DFT results

Calculations on cubic Cs₂Ti₂O₅ (P4̄3m) (gap: G0W0) with the Bethe-Salpeter equation (on r2SCAN's bands) yield a BSE binding energy of the lowest singlet exciton of 2.231 eV, a first bright exciton energy above S1 of 624 meV, an energy of the first non-dark singlet exciton relative to the lowest singlet of 624 meV, a first bright exciton's total oscillator strength of 0.36 per nm³ and an oscillator strength f of the lowest-energy bright exciton, maximized over light polarization of 0.4 per nm³.
Calculations on RbCO2Cl (C2/m) (gap: G0W0) with the Bethe-Salpeter equation (on r2SCAN's bands) yield a BSE binding energy of the lowest singlet exciton of 1.934 eV, a first bright exciton energy above S1 of 493 meV, an energy of the first non-dark singlet exciton relative to the lowest singlet of 346 meV, a first bright exciton's total oscillator strength of 0.67 per nm³, an oscillator strength f of the lowest-energy bright exciton, maximized over light polarization of 2.0 per nm³ and an E(S1) − E(T1) of 1207.4 meV.
Calculations on cubic Sr₂RuH₆ (Fm3̄m) with the Bethe-Salpeter equation (on r2SCAN's bands) yield a BSE binding energy of the lowest singlet exciton of 1.012 eV and an E(S1) − E(T1) of 235.6 meV.
Calculations on ZrNBr (Pmmn) with the Bethe-Salpeter equation (on r2SCAN's bands) yield a BSE binding energy of the lowest singlet exciton of 0.311 eV, a first bright exciton energy above S1 of 0.000 meV, a first bright exciton's total oscillator strength of 0.53 per nm³, an oscillator strength f of the lowest-energy bright exciton, maximized over light polarization of 1.6 per nm³ and an E(S1) − E(T1) of 19.4 meV.
With the Bethe-Salpeter equation (on r2SCAN's bands), we obtain for monoclinic CsBrCl₄ (C2/m) (gap: HSE06) a BSE binding energy of the lowest singlet exciton of 1.925 eV, a first bright exciton energy above S1 of 1116 meV, an energy of the first non-dark singlet exciton relative to the lowest singlet of 71 meV, a first bright exciton's total oscillator strength of 5.74 per nm³, an oscillator strength f of the lowest-energy bright exciton, maximized over light polarization of 17.2 per nm³ and an E(S1) − E(T1) of 820.6 meV.
With the Bethe-Salpeter equation (on r2SCAN's bands), we obtain for CaGeP2S6 (P21) (gap: HSE06) a BSE binding energy of the lowest singlet exciton of 0.422 eV, a first bright exciton energy above S1 of 315 meV, an energy of the first non-dark singlet exciton relative to the lowest singlet of 0.000 meV and an E(S1) − E(T1) of 230.3 meV.
Calculations on rhombohedral Na₂TlAgF₆ (R3) with the Bethe-Salpeter equation (on r2SCAN's bands) yield a BSE binding energy of the lowest singlet exciton of 1.618 eV, a first bright exciton energy above S1 of 787 meV, a first bright exciton's total oscillator strength of 0.13 per nm³ and an E(S1) − E(T1) of 316.4 meV.
With the Bethe-Salpeter equation (on r2SCAN's bands), we obtain for orthorhombic K₂RhCl₅·H₂O (Pnma) a BSE binding energy of the lowest singlet exciton of 2.016 eV, an energy of the first non-dark singlet exciton relative to the lowest singlet of 1631 meV and an E(S1) − E(T1) of 455.8 meV.
Calculations on triclinic PbPd(CO₃)₂ (P1̄) with the Bethe-Salpeter equation (on r2SCAN's bands) yield a BSE binding energy of the lowest singlet exciton of 2.404 eV, a first bright exciton energy above S1 of 1665 meV, a first bright exciton's total oscillator strength of 0.24 per nm³, an oscillator strength f of the lowest-energy bright exciton, maximized over light polarization of 0.7 per nm³ and an E(S1) − E(T1) of 796.3 meV.
Calculations on trigonal MoPoO₄(SO₄) (P3m1) with the Bethe-Salpeter equation (on r2SCAN's bands) yield a BSE binding energy of the lowest singlet exciton of 0.466 eV, a first bright exciton energy above S1 of 0.000 meV, a first bright exciton's total oscillator strength of 1.14 per nm³ and an oscillator strength f of the lowest-energy bright exciton, maximized over light polarization of 1.7 per nm³.
With the Bethe-Salpeter equation (on r2SCAN's bands), we obtain for Cs2Li6SeS3 (Cm) (gap: G0W0) a BSE binding energy of the lowest singlet exciton of 0.541 eV and an energy of the first non-dark singlet exciton relative to the lowest singlet of 12 meV.
With the Bethe-Salpeter equation (on r2SCAN's bands), we obtain for rhombohedral AlGeS₃ (R3̄) a BSE binding energy of the lowest singlet exciton of 0.458 eV and an E(S1) − E(T1) of 190.6 meV.
With the Bethe-Salpeter equation (on r2SCAN's bands), we obtain for orthorhombic CHAsO (Pmn2₁) a BSE binding energy of the lowest singlet exciton of 0.424 eV, a first bright exciton energy above S1 of 9 meV, a first bright exciton's total oscillator strength of 1.07 per nm³, an oscillator strength f of the lowest-energy bright exciton, maximized over light polarization of 3.2 per nm³ and an E(S1) − E(T1) of 44.8 meV.
With the Bethe-Salpeter equation (on r2SCAN's bands), we obtain for cubic perovskite RbMgF₃ (Pm3̄m) a BSE binding energy of the lowest singlet exciton of 1.406 eV, a first bright exciton energy above S1 of 0.000 meV, an energy of the first non-dark singlet exciton relative to the lowest singlet of 0.000 meV, a first bright exciton's total oscillator strength of 16.19 per nm³, an oscillator strength f of the lowest-energy bright exciton, maximized over light polarization of 16.2 per nm³ and an E(S1) − E(T1) of 268.7 meV.
With the Bethe-Salpeter equation (on r2SCAN's bands), we obtain for tetragonal Rb₂(N₃)Br (I4/mmm) (gap: HSE06) a BSE binding energy of the lowest singlet exciton of 3.418 eV, a first bright exciton energy above S1 of 2621 meV, an energy of the first non-dark singlet exciton relative to the lowest singlet of 2621 meV and an E(S1) − E(T1) of 1069.9 meV.
Calculations on monoclinic Rb₂ZrS₂F₂ (C2/m) with the Bethe-Salpeter equation (on r2SCAN's bands) yield a BSE binding energy of the lowest singlet exciton of 0.884 eV, a first bright exciton energy above S1 of 0.000 meV, an energy of the first non-dark singlet exciton relative to the lowest singlet of 0.000 meV, a first bright exciton's total oscillator strength of 1.62 per nm³, an oscillator strength f of the lowest-energy bright exciton, maximized over light polarization of 4.9 per nm³ and an E(S1) − E(T1) of 134.7 meV.
Calculations on wolframite-type MgWO₄ with the Bethe-Salpeter equation (on r2SCAN's bands) yield a BSE binding energy of the lowest singlet exciton of 1.220 eV, a first bright exciton energy above S1 of 154 meV, a first bright exciton's total oscillator strength of 1.18 per nm³ and an E(S1) − E(T1) of 285.5 meV.
With the Bethe-Salpeter equation (on r2SCAN's bands), we obtain for orthorhombic TlF (Pbcm) a BSE binding energy of the lowest singlet exciton of 0.315 eV, a first bright exciton energy above S1 of 0.000 meV, a first bright exciton's total oscillator strength of 3.61 per nm³ and an oscillator strength f of the lowest-energy bright exciton, maximized over light polarization of 10.8 per nm³.
Calculations on tetragonal NaLiS (P4/nmm) with the Bethe-Salpeter equation (on r2SCAN's bands) yield a BSE binding energy of the lowest singlet exciton of 0.365 eV, a first bright exciton energy above S1 of 0.000 meV, a first bright exciton's total oscillator strength of 3.22 per nm³ and an E(S1) − E(T1) of 56.2 meV.
With the Bethe-Salpeter equation (on r2SCAN's bands), we obtain for matlockite-type CaIF (P4/nmm) a BSE binding energy of the lowest singlet exciton of 0.660 eV, a first bright exciton energy above S1 of 103 meV, a first bright exciton's total oscillator strength of 7.61 per nm³ and an E(S1) − E(T1) of 136.7 meV.
Calculations on Cs2ZrCl6 (Fm-3m) with the Bethe-Salpeter equation (on r2SCAN's bands) yield a BSE binding energy of the lowest singlet exciton of 1.914 eV, an energy of the first bright exciton relative to the lowest singlet of 356 meV, a first bright exciton's total oscillator strength of 1.18 per nm³, an oscillator strength f of the lowest-energy bright exciton, maximized over light polarization of 1.2 per nm³ and an E(S1) − E(T1) of 216.1 meV.
Calculations on trigonal Li₂TiCl₆ (P3̄1m) (gap: G0W0) with the Bethe-Salpeter equation (on r2SCAN's bands) yield a BSE binding energy of the lowest singlet exciton of 1.206 eV, an energy of the first bright exciton relative to the lowest singlet of 288 meV, a first bright exciton's total oscillator strength of 0.35 per nm³, an oscillator strength f of the lowest-energy bright exciton, maximized over light polarization of 1.1 per nm³ and an E(S1) − E(T1) of 132.5 meV.
Calculations on Sn2(BO3)Br (P321) (gap: G0W0) with the Bethe-Salpeter equation (on r2SCAN's bands) yield a BSE binding energy of the lowest singlet exciton of 0.371 eV, a first bright exciton energy above S1 of 0.000 meV, a first bright exciton's total oscillator strength of 3.18 per nm³, an oscillator strength f of the lowest-energy bright exciton, maximized over light polarization of 4.8 per nm³ and an E(S1) − E(T1) of 299.6 meV.
With the Bethe-Salpeter equation (on r2SCAN's bands), we obtain for trigonal Cs₂CeCl₆ (P3̄m1) a BSE binding energy of the lowest singlet exciton of 1.884 eV, a first bright exciton energy above S1 of 314 meV, a first bright exciton's total oscillator strength of 0.14 per nm³ and an E(S1) − E(T1) of 2.6 meV.
Calculations on orthorhombic Rb₂ZrS₃ (Cmcm) with the Bethe-Salpeter equation (on r2SCAN's bands) yield a BSE binding energy of the lowest singlet exciton of 0.688 eV, a first bright exciton energy above S1 of 0.000 meV, a first bright exciton's total oscillator strength of 0.70 per nm³, an oscillator strength f of the lowest-energy bright exciton, maximized over light polarization of 2.1 per nm³ and an E(S1) − E(T1) of 89.3 meV.
Calculations on hexagonal perovskite BaNiO₃ with the Bethe-Salpeter equation (on r2SCAN's bands) yield a BSE binding energy of the lowest singlet exciton of 1.247 eV, a first bright exciton energy above S1 of 839 meV, a first bright exciton's total oscillator strength of 2.45 per nm³ and an E(S1) − E(T1) of 400.8 meV.
With the Bethe-Salpeter equation (on r2SCAN's bands), we obtain for rhombohedral CsCuF₆ (R3̄) a BSE binding energy of the lowest singlet exciton of 3.064 eV, a first bright exciton energy above S1 of 1340 meV, a first bright exciton's total oscillator strength of 0.17 per nm³ and an E(S1) − E(T1) of 494.8 meV.
With the Bethe-Salpeter equation (on r2SCAN's bands), we obtain for pretulite (ScPO₄) a BSE binding energy of the lowest singlet exciton of 1.241 eV, a first bright exciton energy above S1 of 69 meV, a first bright exciton's total oscillator strength of 1.57 per nm³ and an E(S1) − E(T1) of 15.2 meV.
Calculations on cubic GeNH (P4̄3m) with the Bethe-Salpeter equation (on r2SCAN's bands) yield a BSE binding energy of the lowest singlet exciton of 0.651 eV, a first bright exciton energy above S1 of 167 meV, a first bright exciton's total oscillator strength of 0.15 per nm³ and an E(S1) − E(T1) of 278.7 meV.
Calculations on orthorhombic GaSnO(BO₃) (Pnma) with the Bethe-Salpeter equation (on r2SCAN's bands) yield a BSE binding energy of the lowest singlet exciton of 0.586 eV, a first bright exciton energy above S1 of 197 meV, an energy of the first non-dark singlet exciton relative to the lowest singlet of 197 meV, a first bright exciton's total oscillator strength of 5.10 per nm³, an oscillator strength f of the lowest-energy bright exciton, maximized over light polarization of 15.3 per nm³ and an E(S1) − E(T1) of 543.7 meV.
Calculations on hexagonal LiCl (P6₃/mmc) (gap: G0W0) with the Bethe-Salpeter equation (on r2SCAN's bands) yield a BSE binding energy of the lowest singlet exciton of 1.037 eV, a first bright exciton energy above S1 of 0.000 meV, a first bright exciton's total oscillator strength of 27.38 per nm³ and an E(S1) − E(T1) of 225.1 meV.
Calculations on rhombohedral NaCdF₃ (R3c) with the Bethe-Salpeter equation (on r2SCAN's bands) yield a BSE binding energy of the lowest singlet exciton of 1.314 eV, a first bright exciton energy above S1 of 851 meV and an E(S1) − E(T1) of 158.0 meV.